diamond (C), germanium–boron defect pair (Ge$_{\mathrm{C}}$–B$_{\mathrm{C}}$), charge 0, spin 1/2, about C3v symmetry, nucleus: C with 4 C at 1.52 to 1.55 Å, 5.35 Å from the atom with the most spin, mean of 3 alike | HSE06 | ¹³C hyperfine A-tensor eigenvalue closest to zero 2.36 MHz | ¹³C hyperfine tensor eigenvalue with the second-largest absolute value 2.47 MHz | largest-magnitude principal value of the ¹³C hyperfine tensor 5.35 MHz | core contribution to A$_{iso}$(¹³C) -0.82 MHz